Relaxed structures from a DFT study of HCO adsorbed on Mo(110) precovered with 2.3 (EtCp) per nm²

They can include metastable forms and reference structures, such as a clean host or a free molecule. Learned potentials proposed many of the starting structures, and made any amorphous part.

A slab (C29H37Mo100O), relaxed in rev-vdW-DF2 with the first 50 atoms held:
167
Lattice="13.6343 0 0 -4.5448 12.8545 0 0 0 25" pbc="T T F"
Mo 0 0 6
Mo 2.727 0 6
Mo 5.454 0 6
Mo 8.181 0 6
Mo 10.907 0 6
Mo -0.909 2.571 6
Mo 1.818 2.571 6
Mo 4.545 2.571 6
Mo 7.272 2.571 6
Mo 9.998 2.571 6
Mo -1.818 5.142 6
Mo 0.909 5.142 6
Mo 3.636 5.142 6
Mo 6.363 5.142 6
Mo 9.089 5.142 6
Mo -2.727 7.713 6
Mo 0 7.713 6
Mo 2.727 7.713 6
Mo 5.454 7.713 6
Mo 8.181 7.713 6
Mo -3.636 10.284 6
Mo -0.909 10.284 6
Mo 1.818 10.284 6
Mo 4.545 10.284 6
Mo 7.272 10.284 6
Mo 0.909 1.286 8.226
Mo 3.636 1.286 8.226
Mo 6.363 1.286 8.226
Mo 9.089 1.286 8.226
Mo 11.816 1.286 8.226
Mo 0 3.856 8.226
Mo 2.727 3.856 8.226
Mo 5.454 3.856 8.226
Mo 8.181 3.856 8.226
Mo 10.907 3.856 8.226
Mo -0.909 6.427 8.226
Mo 1.818 6.427 8.226
Mo 4.545 6.427 8.226
Mo 7.272 6.427 8.226
Mo 9.999 6.427 8.226
Mo -1.818 8.998 8.226
Mo 0.909 8.998 8.226
Mo 3.636 8.998 8.226
Mo 6.363 8.998 8.226
Mo 9.089 8.998 8.226
Mo -2.727 11.569 8.226
Mo 0 11.569 8.226
Mo 2.727 11.569 8.226
Mo 5.454 11.569 8.226
Mo 8.181 11.569 8.226
Mo 8.2 0.025 10.447
Mo 1.832 2.564 10.411
Mo 10.025 2.575 10.43
Mo 3.625 5.116 10.442
Mo 9.093 5.122 10.435
Mo -2.705 7.727 10.445
Mo 0.009 7.722 10.445
Mo 5.447 7.707 10.407
Mo 1.813 10.282 10.436
Mo -4.519 12.845 10.405
Mo 2.729 0.011 10.463
Mo 10.937 0 10.479
Mo 4.572 2.55 10.467
Mo -0.895 2.562 10.474
Mo 7.273 2.582 10.469
Mo 0.883 5.144 10.464
Mo 11.804 5.147 10.458
Mo 6.346 5.152 10.468
Mo 2.743 7.697 10.463
Mo 8.179 7.714 10.488
Mo -0.929 10.31 10.46
Mo 4.524 10.29 10.479
Mo 7.245 10.274 10.482
Mo 9.96 10.278 10.464
Mo 0.932 12.837 10.477
Mo 8.18 3.88 12.544
Mo 7.269 6.384 12.538
Mo 0.927 8.981 12.523
Mo 3.637 8.987 12.536
Mo 3.659 1.217 12.59
Mo 9.122 1.257 12.609
Mo 11.826 1.282 12.601
Mo 0.016 3.858 12.572
Mo 2.755 3.887 12.586
Mo 10.954 3.874 12.592
Mo 6.335 9.01 12.63
Mo 9.11 8.964 12.649
Mo 0.011 11.504 12.571
Mo 0.943 1.345 12.651
Mo 6.424 1.303 12.723
Mo 5.395 3.83 12.723
Mo 1.843 6.386 12.7
Mo 9.952 6.399 12.672
Mo 4.578 6.463 12.688
Mo -1.872 8.929 12.65
Mo 2.697 11.542 12.74
Mo 5.432 11.552 12.744
Mo 8.298 11.701 12.726
Mo -0.843 6.452 12.774
Mo -2.686 11.512 12.757
C 7.011 10.632 14.12
O 7.643 9.339 14.211
C 2.134 0.514 14.518
C 13.414 0.262 14.607
C 8.079 1.044 14.645
C 3.845 4.166 14.629
C 2.599 5.024 14.614
C 11.172 5.655 14.604
C 10.573 7.938 14.583
C 9.247 0.087 14.655
C 6.859 0.2 14.734
C 4.989 5.109 14.733
C 3.067 6.426 14.714
C -1.546 7.828 14.657
C -4.111 11.747 14.706
C 0.873 1.275 14.777
C 10.021 6.565 14.8
C 4.114 11.577 14.753
C -2.652 11.934 14.835
H 3.089 0.966 14.871
C -1.197 6.399 14.864
C 4.506 6.469 14.919
H 11.091 4.61 14.955
H 0.004 10.727 15.033
C 2.673 11.659 14.956
H 5.919 0.591 15.145
H -0.356 3.809 15.098
H 8.125 4.494 15.121
H 2.443 7.219 15.147
H 6.737 10.94 15.149
H 12.503 0.446 15.197
H 1.747 4.714 15.224
H 5.941 4.809 15.18
H -0.962 8.573 15.209
H 10.076 8.736 15.152
H 4.643 10.758 15.245
H 10.104 0.345 15.287
H 8.15 1.949 15.256
H 3.841 3.274 15.266
H 9.076 10.954 15.309
H 6.22 7.624 15.527
H -0.489 6.083 15.633
H 4.694 8.487 15.586
H -2.075 11.4 15.592
H 8.131 6.99 15.704
H 2.221 9.695 15.677
C 5.159 7.506 15.795
C 8.999 6.336 15.892
C 1.98 10.742 15.937
C 0.837 2.212 15.96
H 12.323 2.616 15.996
H 1.776 2.788 15.982
C -0.352 3.158 15.996
C 0.474 10.921 16.022
C 8.549 4.889 16.068
H 0.2 11.941 16.335
H 9.383 4.231 16.355
H 0.027 10.219 16.742
H 7.776 4.808 16.848
H 0.841 1.597 16.885
H -0.327 3.81 16.884
H 9.438 6.682 16.852
H 2.419 10.923 16.94
C 5.024 7.173 17.288
H 5.513 6.215 17.523
H 3.965 7.088 17.579
H 5.489 7.954 17.908

A slab (C29H37Mo100O), relaxed in rev-vdW-DF2 with the first 50 atoms held:
167
Lattice="13.6343 0 0 -4.5448 12.8545 0 0 0 25" pbc="T T F"
Mo 0 0 6
Mo 2.727 0 6
Mo 5.454 0 6
Mo 8.181 0 6
Mo 10.907 0 6
Mo -0.909 2.571 6
Mo 1.818 2.571 6
Mo 4.545 2.571 6
Mo 7.272 2.571 6
Mo 9.998 2.571 6
Mo -1.818 5.142 6
Mo 0.909 5.142 6
Mo 3.636 5.142 6
Mo 6.363 5.142 6
Mo 9.089 5.142 6
Mo -2.727 7.713 6
Mo 0 7.713 6
Mo 2.727 7.713 6
Mo 5.454 7.713 6
Mo 8.181 7.713 6
Mo -3.636 10.284 6
Mo -0.909 10.284 6
Mo 1.818 10.284 6
Mo 4.545 10.284 6
Mo 7.272 10.284 6
Mo 0.909 1.286 8.226
Mo 3.636 1.286 8.226
Mo 6.363 1.286 8.226
Mo 9.089 1.286 8.226
Mo 11.816 1.286 8.226
Mo 0 3.856 8.226
Mo 2.727 3.856 8.226
Mo 5.454 3.856 8.226
Mo 8.181 3.856 8.226
Mo 10.907 3.856 8.226
Mo -0.909 6.427 8.226
Mo 1.818 6.427 8.226
Mo 4.545 6.427 8.226
Mo 7.272 6.427 8.226
Mo 9.999 6.427 8.226
Mo -1.818 8.998 8.226
Mo 0.909 8.998 8.226
Mo 3.636 8.998 8.226
Mo 6.363 8.998 8.226
Mo 9.089 8.998 8.226
Mo -2.727 11.569 8.226
Mo 0 11.569 8.226
Mo 2.727 11.569 8.226
Mo 5.454 11.569 8.226
Mo 8.181 11.569 8.226
Mo 5.441 0.008 10.45
Mo 4.556 2.592 10.445
Mo 12.717 2.57 10.407
Mo 9.082 5.138 10.433
Mo 6.343 5.172 10.448
Mo -2.716 7.734 10.445
Mo 2.753 7.704 10.407
Mo -0.887 10.284 10.429
Mo 4.559 10.284 10.409
Mo -1.819 12.845 10.438
Mo 6.349 12.834 10.445
Mo 8.16 0.003 10.457
Mo 13.614 0.007 10.473
Mo 1.818 2.56 10.494
Mo 7.288 2.576 10.455
Mo 10.015 2.553 10.466
Mo 0.899 5.121 10.501
Mo 3.601 5.142 10.469
Mo 11.798 5.145 10.472
Mo 0.027 7.705 10.48
Mo 5.451 7.732 10.457
Mo 8.198 7.705 10.465
Mo -3.633 10.297 10.466
Mo 1.834 10.273 10.457
Mo 7.293 10.267 10.467
Mo 0.898 1.242 12.521
Mo 8.188 3.842 12.535
Mo 10.907 3.849 12.529
Mo 0.006 11.518 12.536
Mo -2.731 11.567 12.54
Mo 5.413 3.816 12.625
Mo -0.03 3.874 12.641
Mo 7.273 6.379 12.552
Mo -1.803 8.945 12.632
Mo 6.377 8.947 12.587
Mo 0.909 8.993 12.601
Mo 3.669 9.09 12.63
Mo 2.703 11.596 12.563
Mo 5.475 11.626 12.594
Mo 3.631 1.219 12.695
Mo 6.376 1.312 12.695
Mo 9.102 1.256 12.712
Mo 11.858 1.32 12.69
Mo -0.943 6.415 12.734
Mo 4.585 6.413 12.72
Mo 9.95 6.404 12.706
Mo 1.937 6.578 12.727
Mo 9.135 9.02 12.718
Mo 8.128 11.537 12.719
Mo 2.768 3.771 12.776
C 0.606 5.577 14.125
O 1.213 4.283 14.242
C 4.842 8.312 14.528
C 5.583 2.693 14.644
C 2.497 7.998 14.613
C -2.896 8.708 14.648
C 6.568 11.877 14.633
C 5.353 12.779 14.623
C 5.216 1.258 14.717
C 10.415 1.313 14.72
C 4.279 3.45 14.675
C 3.18 6.65 14.705
C -1.738 7.735 14.669
C 9.509 7.877 14.723
C 7.741 12.78 14.733
C 3.207 2.426 14.779
C 11.29 6.381 14.775
C 4.637 6.87 14.811
C 3.565 9.04 14.768
C 3.786 1.107 14.923
C 11.855 1.3 14.922
C 9.852 6.479 14.931
H 5.786 8.781 14.885
H 2.326 11.588 15.028
H 5.899 0.508 15.13
H 8.566 8.263 15.134
H 9.819 2.123 15.157
H 2.24 2.653 15.235
H -1.817 5.541 15.231
H 0.349 5.914 15.152
H 1.584 8.157 15.208
H 4.5 12.497 15.247
H 8.694 12.451 15.163
H 6.411 3.066 15.256
H 4.228 4.333 15.317
H 2.742 5.845 15.299
H -0.886 7.985 15.311
H -2.821 9.609 15.266
H 6.538 10.983 15.265
H 12.267 3.314 15.529
H 9.291 4.496 15.524
H 7.963 5.656 15.522
H 5.254 6.328 15.534
H -0.909 11.893 15.475
H -2.44 12.768 15.508
H 0.029 2.249 15.575
C 3.178 0.006 15.756
C 12.582 2.289 15.794
C 9.033 5.54 15.781
C 3.496 9.998 15.935
H 1.344 10.413 15.918
C 2.307 10.947 15.936
H 4.433 10.576 15.97
H 2.319 11.609 16.816
H 3.478 9.397 16.868
C 3.353 0.254 17.261
C 12.338 2.034 17.288
C 9.241 5.78 17.283
H 4.42 0.326 17.525
H 11.268 2.113 17.533
H 12.675 1.026 17.576
H 2.868 1.195 17.563
H 10.295 5.627 17.561
H 8.967 6.81 17.558
H -1.634 12.291 17.85
H -0.75 2.765 17.904
H 8.626 5.092 17.882

A slab (C29H37Mo100O), relaxed in rev-vdW-DF2 with the first 50 atoms held:
167
Lattice="13.6343 0 0 -4.5448 12.8545 0 0 0 25" pbc="T T F"
Mo 0 0 6
Mo 2.727 0 6
Mo 5.454 0 6
Mo 8.181 0 6
Mo 10.907 0 6
Mo -0.909 2.571 6
Mo 1.818 2.571 6
Mo 4.545 2.571 6
Mo 7.272 2.571 6
Mo 9.998 2.571 6
Mo -1.818 5.142 6
Mo 0.909 5.142 6
Mo 3.636 5.142 6
Mo 6.363 5.142 6
Mo 9.089 5.142 6
Mo -2.727 7.713 6
Mo 0 7.713 6
Mo 2.727 7.713 6
Mo 5.454 7.713 6
Mo 8.181 7.713 6
Mo -3.636 10.284 6
Mo -0.909 10.284 6
Mo 1.818 10.284 6
Mo 4.545 10.284 6
Mo 7.272 10.284 6
Mo 0.909 1.286 8.226
Mo 3.636 1.286 8.226
Mo 6.363 1.286 8.226
Mo 9.089 1.286 8.226
Mo 11.816 1.286 8.226
Mo 0 3.856 8.226
Mo 2.727 3.856 8.226
Mo 5.454 3.856 8.226
Mo 8.181 3.856 8.226
Mo 10.907 3.856 8.226
Mo -0.909 6.427 8.226
Mo 1.818 6.427 8.226
Mo 4.545 6.427 8.226
Mo 7.272 6.427 8.226
Mo 9.999 6.427 8.226
Mo -1.818 8.998 8.226
Mo 0.909 8.998 8.226
Mo 3.636 8.998 8.226
Mo 6.363 8.998 8.226
Mo 9.089 8.998 8.226
Mo -2.727 11.569 8.226
Mo 0 11.569 8.226
Mo 2.727 11.569 8.226
Mo 5.454 11.569 8.226
Mo 8.181 11.569 8.226
Mo 5.466 0.021 10.444
Mo 4.517 2.568 10.443
Mo 7.259 2.603 10.446
Mo 9.994 2.57 10.439
Mo 3.655 5.12 10.439
Mo -1.801 5.157 10.445
Mo 0.02 7.715 10.427
Mo 5.467 7.712 10.404
Mo -0.914 10.275 10.438
Mo 7.253 10.258 10.448
Mo 9.064 12.826 10.368
Mo 8.198 0.004 10.453
Mo 1.812 2.572 10.485
Mo 12.718 2.574 10.487
Mo 0.936 5.128 10.489
Mo 9.111 5.13 10.474
Mo 6.354 5.159 10.47
Mo -2.733 7.73 10.459
Mo 2.746 7.698 10.465
Mo 8.199 7.693 10.465
Mo 1.8 10.296 10.457
Mo 4.521 10.289 10.459
Mo 9.974 10.29 10.469
Mo -1.821 12.835 10.473
Mo 6.379 12.84 10.468
Mo 9.108 1.271 12.535
Mo 11.826 1.298 12.542
Mo -1.828 9.004 12.536
Mo 0.911 8.96 12.537
Mo -2.734 11.556 12.541
Mo 0.889 1.226 12.572
Mo 6.327 1.257 12.607
Mo 8.179 3.808 12.567
Mo -0.905 6.391 12.616
Mo 7.285 6.378 12.591
Mo 1.849 6.464 12.574
Mo 3.614 9.04 12.572
Mo 6.379 9.053 12.587
Mo 3.657 1.244 12.716
Mo 5.471 3.828 12.699
Mo 10.885 3.836 12.74
Mo 10.04 6.444 12.714
Mo 4.574 6.54 12.663
Mo 9.04 8.974 12.713
Mo -0.016 11.518 12.699
Mo 5.47 11.549 12.708
Mo 2.728 11.602 12.703
Mo 8.218 11.611 12.699
Mo -0.027 3.935 12.814
Mo 2.829 3.866 12.776
C 1.848 2.212 14.155
O 1.431 3.552 14.315
C 6.449 0.151 14.636
C 3.475 5.563 14.585
C 5.798 5.847 14.567
C -2.013 6.207 14.648
C 7.464 9.306 14.623
C 6.256 10.217 14.615
C 5.165 0.94 14.652
C 4.112 4.195 14.681
C -0.815 5.295 14.681
C 10.43 5.324 14.741
C 8.643 10.201 14.72
C 1.503 11.578 14.71
C 6.783 11.601 14.717
C -0.478 12.799 14.745
C -1.352 3.908 14.771
C 5.577 4.391 14.779
C 4.532 6.576 14.815
H 6.744 6.297 14.936
C 0.067 11.462 14.911
C 8.222 11.578 14.924
H 8.197 2.889 15.011
C 10.835 3.94 14.959
H 3.263 9.122 15.032
H 2.278 1.873 15.118
H 2.5 5.728 15.067
H 9.595 9.862 15.149
H 2.161 10.815 15.138
H 3.106 0.172 15.214
H 9.478 5.683 15.15
H -1.978 7.127 15.241
H 5.399 9.944 15.234
H 6.189 12.413 15.153
H 7.278 0.505 15.257
H 5.13 1.833 15.281
H -0.784 3.111 15.26
H 3.672 3.437 15.335
H 0.034 5.575 15.312
H 7.43 8.414 15.257
H 6.159 3.829 15.513
H -0.122 9.418 15.53
H -1.64 10.314 15.513
H 13.205 0.721 15.575
H -3.599 12.484 15.605
H 10.456 1.958 15.667
C -0.569 10.4 15.773
C 8.954 12.54 15.822
C 10.168 2.993 15.928
H 2.273 7.937 15.902
C 3.23 8.481 15.939
C 8.653 3.107 16.001
C 4.427 7.544 15.969
H 5.359 8.127 16.03
H 8.336 4.115 16.311
H 8.232 2.388 16.721
H 3.216 9.146 16.817
H 10.588 3.188 16.936
H 4.391 6.945 16.902
C -0.413 10.696 17.272
C 8.699 12.252 17.308
H -0.889 11.653 17.535
H 7.628 12.335 17.547
H 0.65 10.762 17.55
H 9.024 11.234 17.574
H 0.157 0.108 17.945
H -0.877 9.905 17.881

A slab (C29H37Mo100O), relaxed in rev-vdW-DF2 with the first 50 atoms held:
167
Lattice="13.6343 0 0 -4.5448 12.8545 0 0 0 25" pbc="T T F"
Mo 0 0 6
Mo 2.727 0 6
Mo 5.454 0 6
Mo 8.181 0 6
Mo 10.907 0 6
Mo -0.909 2.571 6
Mo 1.818 2.571 6
Mo 4.545 2.571 6
Mo 7.272 2.571 6
Mo 9.998 2.571 6
Mo -1.818 5.142 6
Mo 0.909 5.142 6
Mo 3.636 5.142 6
Mo 6.363 5.142 6
Mo 9.089 5.142 6
Mo -2.727 7.713 6
Mo 0 7.713 6
Mo 2.727 7.713 6
Mo 5.454 7.713 6
Mo 8.181 7.713 6
Mo -3.636 10.284 6
Mo -0.909 10.284 6
Mo 1.818 10.284 6
Mo 4.545 10.284 6
Mo 7.272 10.284 6
Mo 0.909 1.286 8.226
Mo 3.636 1.286 8.226
Mo 6.363 1.286 8.226
Mo 9.089 1.286 8.226
Mo 11.816 1.286 8.226
Mo 0 3.856 8.226
Mo 2.727 3.856 8.226
Mo 5.454 3.856 8.226
Mo 8.181 3.856 8.226
Mo 10.907 3.856 8.226
Mo -0.909 6.427 8.226
Mo 1.818 6.427 8.226
Mo 4.545 6.427 8.226
Mo 7.272 6.427 8.226
Mo 9.999 6.427 8.226
Mo -1.818 8.998 8.226
Mo 0.909 8.998 8.226
Mo 3.636 8.998 8.226
Mo 6.363 8.998 8.226
Mo 9.089 8.998 8.226
Mo -2.727 11.569 8.226
Mo 0 11.569 8.226
Mo 2.727 11.569 8.226
Mo 5.454 11.569 8.226
Mo 8.181 11.569 8.226
Mo 0.021 0.013 10.41
Mo 2.725 0.015 10.444
Mo 8.201 0.007 10.447
Mo 4.565 2.547 10.445
Mo 1.833 2.591 10.443
Mo 10.032 2.564 10.432
Mo 6.344 5.135 10.43
Mo 9.061 5.14 10.444
Mo 11.793 5.143 10.431
Mo 5.456 7.686 10.434
Mo -0.925 10.312 10.434
Mo -0.887 2.568 10.454
Mo 7.285 2.574 10.466
Mo 3.627 5.12 10.457
Mo 0.877 5.168 10.472
Mo -0.007 7.73 10.458
Mo 2.737 7.695 10.462
Mo 8.175 7.73 10.495
Mo 10.902 7.714 10.459
Mo 1.815 10.269 10.454
Mo 4.522 10.285 10.469
Mo 7.254 10.273 10.489
Mo 9.967 10.292 10.49
Mo 0.936 12.835 10.453
Mo 6.386 12.847 10.484
Mo 3.7 1.271 12.53
Mo 2.719 3.878 12.545
Mo 10.933 3.859 12.549
Mo -0.03 11.578 12.537
Mo 9.116 1.243 12.624
Mo 0.996 1.355 12.645
Mo -0.021 3.906 12.563
Mo 8.264 3.874 12.555
Mo 1.82 6.414 12.598
Mo 10.014 6.499 12.617
Mo 3.645 8.926 12.553
Mo 0.887 8.955 12.579
Mo 6.314 9.009 12.632
Mo -1.82 9.058 12.591
Mo 6.423 1.274 12.677
Mo 11.85 1.283 12.667
Mo 5.45 3.82 12.659
Mo 7.203 6.335 12.671
Mo 4.517 6.392 12.698
Mo 2.675 11.521 12.723
Mo 5.396 11.53 12.735
Mo -2.756 11.606 12.692
Mo 8.224 11.699 12.725
Mo -0.931 6.407 12.79
Mo 9.079 8.884 12.753
C 7.053 10.559 14.128
O 7.604 9.254 14.273
C 12.815 0.193 14.646
C 8.022 1.011 14.638
C 7.238 4.758 14.628
C 9.176 0.042 14.654
C 1.566 0.07 14.712
C 6.796 0.177 14.713
C -0.222 1.552 14.728
C 11.09 6.364 14.652
C 10.272 7.638 14.66
C -1.028 8.146 14.666
C -2.376 8.75 14.727
C -4.193 12.073 14.666
C 5.955 4.029 14.78
C 4.923 5.076 14.787
C 4.031 11.536 14.758
C 1.205 1.462 14.897
H 8.195 4.286 14.918
C 7.018 6.177 14.876
C 5.577 6.387 14.882
C -1.114 6.684 14.905
C 2.592 11.639 14.954
H 5.847 0.575 15.093
H -0.78 2.413 15.107
H 10.69 5.468 15.144
H -0.16 8.689 15.06
H 6.736 10.907 15.133
H -0.169 11.053 15.092
H -2.021 12.566 15.107
H 3.943 4.91 15.24
H 1.64 6.04 15.198
H 4.558 10.706 15.233
H 10.028 0.296 15.292
H 8.096 1.906 15.264
H 1.819 3.484 15.275
H 3.907 7.682 15.335
H 9.417 7.682 15.346
H 7.447 12.818 15.333
H 3.123 2.292 15.372
H 5.867 3.148 15.421
H 7.709 6.846 15.388
H 5.498 8.456 15.447
H -2.563 9.619 15.363
H 9.372 11.22 15.353
C 2.06 2.463 15.631
H 1.947 9.684 15.557
C 4.951 7.523 15.663
H -0.506 4.916 15.933
C 1.837 10.73 15.897
C -0.369 6.007 16.038
C 1.117 6.332 16.133
C 0.363 11.081 16.068
H 1.296 7.407 16.289
H 0.233 12.087 16.496
H -0.143 10.366 16.734
H 2.327 10.783 16.89
H 1.588 5.79 16.967
H -0.857 6.291 16.995
C 1.867 2.387 17.153
C 4.976 7.247 17.176
H 0.825 2.608 17.428
H 4.416 6.332 17.421
H 2.11 1.382 17.531
H 6.008 7.119 17.534
H 2.517 3.112 17.667
H 4.521 8.084 17.729
